Calculated properties

Calculations on an oxygen divacancy (v_O–v_O) in hexagonal lanthanum oxide [P-3m1, no. 164] (charge +1, spin 1/2, on the O site with 6 La at a mean 2.73 Å and the O site with 4 La at a mean 2.39 Å, about Cs symmetry, nucleus: La with 6 O at 2.33 to 2.74 Å, 6.94 Å from the atom with the most spin) with HSE06 hybrid DFT (remark: hardly checked against measurements for such a metal; the orbital term is left out, and may be large; the isotropic part lacks core polarization) yield an isotropic part of the ¹³⁹La hyperfine tensor of 82.1 MHz and an axial component T of the ¹³⁹La A-tensor (A∥ = a_iso + 2T) of 14.6 MHz.